Simulation summary

| compound | symmetry | system | functional | remark | result |
|---|---|---|---|---|---|
| ordered Mg0.5Zn0.5Rh | P4/mmm, #123 | Mg(Zn)^{×}, 32-atom cell | HSEsol | - | density of electronic states g(E) within roughly 0.4 eV on either side of the Fermi level 0.374 states/eV per atom |
| VCrMnSi | F-43m, #216 | - | r²SCAN | doubtful | volume per atom 11.8 A^3/atom |
| Cd3HgSeS3 | Amm2 | - | r²SCAN | - | avg. distance from Se to its 4 NNs 2.644 Å |
| Pb2HgF6 | Immm | (100) surface, 8.2 Å film | HSE | - | computed direct gap Eg,dir 4.495 eV |